At the ωB97X-D3(BJ) level, the saddle point for the gas-phase MoCl₄ + Si₂Cl₆ → Mo(SiCl₃)Cl₃ + SiCl₄ silylation reaction (triplet path) shows a magnitude of the imaginary frequency of 74 cm-1, a Mo-Cl distance (additional bond between the two reactants) of 2.56 Å, a Mo-Cl Mayer bond order (additional bond between the two reactants) of 0.48, a Mo-Si distance (additional bond between the two reactants) of 2.73 Å, a Mo-Si Mayer bond order (additional bond between the two reactants) of 0.49 and a Cl-Si distance (additional bond between the two reactants) of 2.79 Å.